Task: estimate the HSE06 on r²SCAN geometries result for an O atom (bonded to 1 In and 2 Ga; 3.28 Å from the defect) at an O vacancy with one H 2.1 Å away (charge -1; as H on metal; the missing O was bonded to 1 In and 2 Ga; the metals nearest to the vacant site are Ga at 1.6 Å, Ga at 1.6 Å, In at 2.3 Å, Ga at 3.5 Å and Ga at 3.8 Å) in amorphous In-Ga-Zn-O (In:Ga:Zn = 2:3:1) (remark: such values missed their lab check; a learned potential made the glass; metals trap two of the electrons, and in HSE06 such forms are almost never as stable as charge +1).
Answer: quadrupole coupling C_Q of ¹⁷O 3.00 MHz

Task: estimate the DFT-HSE06 result for the Li_Ga defect in monoclinic gallia (charge -1, spin 1/2, on the Ga site with 4 O at a mean 1.84 Å, about Cs symmetry, nucleus: Ga with 4 O at 1.78 to 1.88 Å, 3.48 Å from the atom with the most spin, mean of 2 alike) (remark: the isotropic part lacks core polarization).
Answer: isotropic ⁶⁹Ga hyperfine coupling a -3.04 MHz and axial ⁶⁹Ga hyperfine coupling b (A∥ = a + 2b) 0.38 MHz

Q: What does HSE06 ΔSCF on r²SCAN+rVV10 geometries give for an O atom (in C9H21O3Ti; bonded to C and Ti; one of 3 alike) of the adsorbed product of the step O-SiMe3* + Ti(OiPr)4 → O-Ti(OiPr)3* + SiMe3(OiPr) (earlier: SiMe3(NMe2) binds at O-H and loses NMe2 as HNMe2) on (101) face of alpha-cristobalite SiO2 carrying 4.9 hydroxyls per square nanometre as single silanols (coverage = 0.61/nm2) (remark: not checked against measurements; the product may have lower forms)?
A: The core-level O 1s binding-energy shift (relative to O bonded to C and Ti in gaseous Ti(OiPr)4) is 0.77 eV.

Task: estimate the rev-vdW-DF2 result for the band of the Hf-N stretch of NH2 bonded to Hf (mixed with the motion of the slab's own bonds; one mode per cell) at the reacting site after the step N-H* + N-Hf(NH2)3* → (N)2Hf(NH2)2* + NH3 (earlier: HfCl4 binds at N-H and loses Cl as HCl, then NH3 replaces the grafted group's Cl with NH2, releasing HCl (three times)) on β-Si3N4(0001) with 6.0 NH2/nm² and 6.0 NH/nm² (computational cell 1.5 nm² in area) (remark: such values missed their lab check in r2SCAN+rVV10; the product may have lower forms; less sure, as it couples to atoms that were held).
Answer: harmonic wavenumber 565 cm-1

Q: What does LAK on r²SCAN geometries give for an O atom (bonded to 3 Ga; 2.83 Å from the defect) at interstitial H (charge +1; as a hydroxyl; nearest metals Ga at 2.4 Å, Zn at 2.6 Å, Ga at 2.6 Å, Zn at 3.1 Å and Ga at 3.1 Å) in amorphous Ga-Zn-O with Ga:Zn = 5:1 (remark: such values missed their lab check; a learned potential made the glass; includes a lasting rearrangement of the glass)?
A: The quadrupole coupling C_Q of ¹⁷O is 5.40 MHz.

Task: estimate the RPBE//r²SCAN+rVV10 result for the reaction GeCl4(g) → GeCl3* + Cl* (dissociative adsorption) at the two atoms of the upper terrace's last dimer (bare Si and bare Si) on otherwise H-passivated Si(001)-2×1 surface with rebonded SB steps (slab model with a 4.73 nm² lateral cell) (remark: r2SCAN+rVV10 missed its lab check on barriers).
Answer: activation barrier (from the adsorbed state) 0.17 eV, transition-state energy (relative to the separated reactants) 0.43 eV, reverse barrier 2.70 eV and overall barrier (largest rise from any state to a later one) 0.43 eV

Task: estimate the optB88-vdW//rev-vdW-DF2 result for the elementary step Ir(MeNC(Me)NMe)(CO)2* → Ir(CH3NC(CH3)NCH2)(CO)2* + H* on a C2H5-precovered (5.0 nm⁻²) Ir(111) slab (1.61 nm² cell, Me-amd: N,N'-dimethylacetamidinate) (remark: the same calculation in rev-vdW-DF2 missed its lab check on clean surfaces' barriers).
Answer: activation barrier from the adsorbed reactant 0.89 eV, energy of the transition state relative to the gas-phase reactant -0.41 eV and energy of the transition state less that on the clean surface, both relative to the gas 2.43 eV

Q: What does r²SCAN+rVV10//rev-vdW-DF2 give for the reaction Al(CH3)2Cl* → Al(CH3)2* + Cl* on Al-terminated RuAl(100) precovered with 2.5 (EtCp) per nm² (slab area 1.61 × 10⁻¹⁴ cm² per cell) (remark: the same calculation in rev-vdW-DF2 missed its lab check on clean surfaces' barriers; the saddle has no imaginary mode on a rigid slab; the layer rearranges into a higher form than its reference, and a lower one may exist; the search may have missed a lower arrangement of the layer; any barrier to entering the layer is left out)?
A: The energy of the transition state relative to the gas-phase reactant is -0.40 eV.

Task: estimate the LAK on r²SCAN geometries result for V-doped Ge (Fd-3m, 3.4×10²⁰ cm⁻³, 0.781 at.% substitutional V) (periodic charge-neutral doping, pristine r2SCAN lattice constants, SOC not included, using the L-valley conduction band edge) (remark: not checked against measurements).
Answer: Fermi level below the valence band edge (undoped host with as many holes in rigid bands) 0.209 eV and density of states at the Fermi level (undoped host with as many holes in rigid bands) 2.6e+21 per eV per cm³

Q: What does r²SCAN+rVV10 give for a short-circuited SrVO3(001)/wurtzite GaN(0001)/SrVO3(001) capacitor with SrO-terminated electrodes (ferroelectric thickness 8 cation layers, mismatch strain applied to the cubic perovskite SrVO3, abrupt junctions, one domain) (remark: not checked against measurements)?
A: The lower principal strain of the electrode to fit the film (positive if tensile) is -1.8 % and the higher principal strain of the electrode to fit the film (positive if tensile) is 2.0 %.

Task: estimate the HSE06 on r²SCAN geometries result for an O atom (bonded to 2 In and 1 Ga; 2.76 Å from the defect) at interstitial H (charge -1; as H on metal; nearest metals In at 1.9 Å, In at 2.0 Å, Ga at 3.2 Å, Ga at 3.2 Å and In at 3.5 Å) in amorphous In-Ga-O with In:Ga = 1:2 (remark: such values missed their lab check; a learned potential made the glass; usually not the lowest form at this charge; includes a lasting rearrangement of the glass).
Answer: quadrupole coupling C_Q of ¹⁷O 5.07 MHz

Task: estimate the RPBE result for an O vacancy near the interface of SiO2 on Si(001) (0.0 Å into the Si from interface 1, total charge 0, reaction: Si-Si + NH3 → Si-NH2 + H-Si) (remark: one path at one site in one model; the bonds that change differ from those named; may include a change elsewhere in the stack; more than one step, with one saddle converged; not checked against measurements).
Answer: energy of the transition state relative to the neutral site alone and NH3 in the gas 2.52 eV

Q: What does PBE0-D3(BJ)/SMD//B3LYP-D4 give for HF attack with H3O⁺ on the Ge-Ge bond of Ge(GeH3)2(OH)-GeH3 in aqueous solution (germanium cluster model) (associative reaction path, 1 M etchant as a preformed complex, 3 added explicit waters) (remark: this method missed its lab check; the change with temperature is unreliable; ωB97M-V's barriers for Ge and SiGe are far above those from measured etch rates)?
A: The log10 of the Eyring rate per bond in s⁻¹ (80 °C, 1 mol/L of preassociated etchant) is -11.0.

Task: estimate the PW6B95-D3(BJ)//ωB97X-D3(BJ) result for the gas-phase addition Mo((CH3)3CN)2(N(CH3)2)2 + BH3 → MoH(BH2NC(CH3)3)((CH3)3CN)(N(CH3)2)2 (remark: not checked against measurements; a species has a lower, rearranged form).
Answer: reaction enthalpy at 298 K -95.6 kJ/mol

Task: estimate the LAK + defect scattering theory result for Sn on Si's site near Si on Co's site in CoSi2 (Fm-3m) (remark: not checked against measurements).
Answer: residual resistivity in the dilute limit 8.21 μΩ cm per at.%

Task: estimate the RPBE//rev-vdW-DF2 result for the reaction 3/4 Co(s) + H2O2(g) → 1/4 Co3O4(s) + H2O(g) (remark: not checked against measurements).
Answer: electronic reaction energy -2.64 eV, reaction free energy with each gas at 1 bar (200 °C) -2.51 eV, reaction free energy with each gas at 1 bar (300 °C) -2.48 eV and reaction free energy with each gas at 1 bar (400 °C) -2.44 eV

Task: estimate the r²SCAN on HSE06 geometries result for the N_O-Al_Zr associate in m-zirconium oxide (charge +3, spin 1/2, on the O site with 3 Zr at a mean 2.09 Å, about C1 symmetry, nucleus: Zr with 7 O at 2.07 to 2.31 Å, 3.23 Å from the atom with the most spin) (remark: the isotropic part lacks core polarization; in a test radical the isotropic part was over 25% off the all-electron value).
Answer: axial ⁹¹Zr hyperfine coupling b (A∥ = a + 2b) -3.27 MHz

Q: What does DFT-r2SCAN give for a Ga atom (bonded to 4 O; to 5 O without the defect; 3.40 Å from the defect) at interstitial H (charge +1; as a hydroxyl; nearest metals Zn at 2.6 Å, Zn at 2.6 Å, Zn at 2.7 Å, Zn at 3.1 Å and Ga at 3.4 Å) in amorphous Ga-Zn-O with Ga:Zn = 1:5 (remark: such values missed their lab check; a learned potential made the glass; includes a lasting rearrangement of the glass)?
A: The quadrupole coupling C_Q of ⁷¹Ga is 14.1 MHz and the field-gradient asymmetry η is 0.35.

Q: What does binary-encounter-Bethe (BEB) theory on Hartree-Fock orbitals with an ωB97M-V threshold give for gaseous Hf(OMe)3(OSiMe3) (name: trimethoxo(trimethylsiloxo)hafnium) (remark: not checked against measurements)?
A: The electron-impact ionization rate coefficient (Maxwellian electrons, kT = 2 eV) is 4.9e-16 m³/s, the electron-impact ionization rate coefficient (Maxwellian electrons, kT = 3 eV) is 4.4e-15 m³/s, the electron-impact ionization rate coefficient (Maxwellian electrons, kT = 5 eV) is 3.2e-14 m³/s and the electron-impact ionization rate coefficient (Maxwellian electrons, kT = 10 eV) is 1.8e-13 m³/s.

Q: What does DFT-r2SCAN give for cleavage through a sheet of V on Ru sites in the (0001) plane of Ru (P63/mmc) (3.95 V per nm² or 1 per 4 primitive cells of the plane, neutral cell, cut between atomic planes 2.13 Å apart) (remark: not checked against measurements; r2SCAN probably overstates the clean faces' magnetism)?
A: The relaxed work of separation (both faces together) is 5.78 J/m².

Task: estimate the PBEsol on HSE06 geometries result for Sc on Hf's site next to a vacancy of O in HfZrO4 (Pc) (polar orthorhombic phase, Hf and Zr in alternate (001) planes, charge 0, spin 1/2, on the O site with 2 Hf and 1 Zr at a mean 2.11 Å, about C1 symmetry, nucleus: Zr with 7 O at 2.04 to 2.28 Å, 3.54 Å from the atom with the most spin).
Answer: quadrupole coupling eQVzz/h of ⁹¹Zr 22.9 MHz and net spin on the atom (in its Voronoi cell) 0.008 electrons

Task: estimate the PBEsol (partly with r²SCAN force constants) + T-matrix and Boltzmann transport result for the B_i defect in ZB gallium monoarsenide (defect charge -1, concentration 1e20 cm⁻³, carrier-phonon scattering not included) (remark: the same calculation in r2SCAN missed its lab check on dopants that give free carriers; the defect's scattering is probably a little low; from a small supercell, whose images affect the defect strongly).
Answer: lattice thermal conductivity at 300 K (free paths limited by boundaries to 20 nm) 3.82 W/(m K), lattice thermal conductivity at 300 K (free paths limited by boundaries to 100 nm) 5.97 W/(m K) and lattice thermal conductivity at 300 K (free paths limited by boundaries to 1000 nm) 8.73 W/(m K)

Q: What does PBEsol ΔSCF on r²SCAN+rVV10 geometries give for a C atom (in C5H5Co; bonded to H, 2 C and Co; one of 5 alike) of the adsorbed product of the step Co(C5H5)(CO)* → Co(C5H5)* + CO* (earlier: CoCp(CO)2 dissociates at its bond to CO) on clean Rh(111) surface (coverage = 1.01/nm2) (remark: not checked against measurements; may be in another magnetic state; the product may have lower forms)?
A: The core-level C 1s binding-energy shift (relative to C bonded to H, 2 C and Co in gaseous CoCp(CO)2, after adding the adsorbate-free surface's work function) is -1.72 eV.

Q: What does DFT-HSE06 give for the Zn_Ga-Ca_Ga associate in alpha-gallium mononitride (charge -1, spin 1/2, about Cs symmetry, nucleus: N with 3 Ga at 1.91 to 1.92 Å and 1 Zn at 2.00 Å, 3.11 Å from the atom with the most spin, mean of 2 alike)?
A: The net p spin on the atom (in its PAW sphere) is 0.018 electrons.

Q: What does LC-ωPBE-D3(BJ)/SMD//B3LYP-D4 give for the wet-etch step in which aqueous F⁻ breaks the Si-O bond of the SiO2 cluster model Si(OSiH3)3-OH (extra explicit waters: 3, etchant: 1 M, mechanism: associative) (remark: this method missed its lab check; the change with temperature is unreliable)?
A: The log10 of the Eyring rate per bond in s⁻¹ (80 °C, 1 mol/L of etchant) is -4.0.

Task: estimate the HSE06 on r²SCAN+rVV10 geometries result for t-phase Hf0.5Zr0.5O2 (P42/nmc) doped with 3.12% Y (cation-site basis) and 1.56% F (anion-site basis) (fully relaxed Zr16Hf15YO63F supercell, one special quasi-random structure) (remark: not checked against measurements).
Answer: highest filled level relative to the polar Pca21 phase's (aligned at the anions) -0.15 eV and lowest empty level relative to the polar Pca21 phase's (aligned at the anions) 0.06 eV

Q: What does DFT-r2SCAN give for near-interface Sn_Ga in a-SiO2/a-InGaZnO4 (model 2) (3.9 Å into the amorphous InGaZnO4 from interface 1, at a site bonded to 4 O, Fermi level at the VBM of amorphous InGaZnO4, against grey Sn and α-Ga) (remark: one site in one model; not checked against measurements)?
A: The formation energy (charge +1) is -0.58 eV.

Q: What does r²SCAN+rVV10 on rev-vdW-DF2 geometries give for an ordered monolayer of the alcohol C12H26O (R-OH → RO* + ½ H2, R = dodecyl) on bare Co(0001) surface (Γ = 5.44 molecules nm⁻², 2/cell) (remark: not checked against measurements; uncertain by about 0.2 μB)?
A: The change in the ferromagnetic slab's spin moment on coating is 0.3 μB per molecule.

Q: What does r²SCAN+rVV10 give for polar orthorhombic HfO2 (space group Pca2_1) with 6.25% of the cations replaced by Ba and 6.25% by W (fully relaxed Hf28Ba2W2O64 supercell, one special quasi-random structure)?
A: The effective coordination number of O is 3.1 and the mean bond length of O is 2.114 Å.

Task: estimate the DFT-r2SCAN result for an O atom (bonded to 1 In and 2 Ga; 3.45 Å from the defect) at an O vacancy (charge 0; the missing O was bonded to 1 In and 2 Ga; nearest metals Ga at 1.6 Å, Ga at 2.1 Å, In at 2.2 Å, Ga at 3.0 Å and Ga at 3.3 Å) in amorphous In-Ga-O with In:Ga = 1:5 (remark: such values missed their lab check; a learned potential made the glass).
Answer: quadrupole coupling C_Q of ¹⁷O 5.55 MHz and field-gradient asymmetry η 0.23

Q: What does LAK on r²SCAN geometries give for an O atom (bonded to 2 In and 2 Zn; 2.49 Å from the defect) at an O vacancy holding one H (charge -1; as H on metal; the missing O was bonded to 1 In and 2 Ga; nearest metals Ga at 1.7 Å, Ga at 1.8 Å, In at 2.4 Å, Zn at 2.8 Å and Zn at 3.2 Å) in a-InGaZnO4 (remark: such values missed their lab check; a learned potential made the glass; metals trap two of the electrons, and in HSE06 such forms are almost never as stable as charge +1)?
A: The quadrupole coupling C_Q of ¹⁷O is 1.72 MHz.

Task: estimate the DFT-r2SCAN result for Be interstitial at the In-core 90° Shockley partial dislocation in InP (indium monophosphide) (F-43m) (Burgers vector 1/6⟨112⟩, line along ⟨110⟩, glide plane (111), core structure: glide set, with the double-period reconstruction, one defect per 16.7 Å of line).
Answer: distance from Be to its nearest atom (at the core, charge +2) 2.16 Å, Löwdin charge of Be (at the core, charge +2) 1.38 e, distance of its best site from the core's centre (charge +2) 3.6 Å and excess Voronoi volume of its best site in the clean core (charge +2) 1.8 %